First-principles data

Formula; Space group; Case; Theory; Remark; ⟨d(H–La)⟩ (defect H, 2 neighbors, 70-site cell, 1 k-point) [angstrom]
hexagonal lanthanum sesquioxide; P-3m1, no. 164; Zr-for-La substitution adjacent to H in an interstitial position, charge 0, C1 but nearly Cs symmetry; RPBE at r2SCAN's lattice; the structure may be metastable in r2SCAN; 2.486